potassium magnesium hydride (Pm-3m), carriers: holes / a thermal average over PBEsol's bands (fitted to HSE06's) / hole transport effective mass m*σ from HSE06 bands 0.698 mₑ
zincblende zinc(II) sulfide (F-43m), carriers: holes / a thermal average over PBEsol's bands (fitted to HSE06's, with spin-orbit coupling) / hole transport effective mass m*σ from HSE06 bands 0.884 mₑ